Task: estimate the r²SCAN+rVV10 result for HNMe2 adsorbed on Mo(110), with half a layer of O in threefold hollows (2×1) (intact molecule, surface coverage 0.89 nm^-2).
Answer: min. d(N–Mo), adsorbate N to surface Mo 2.38 Å, closest H···O hydrogen-bonding contact, adsorbate N-H as donor 2.23 Å and maximum adsorption-induced C–N bond length change 0.029 Å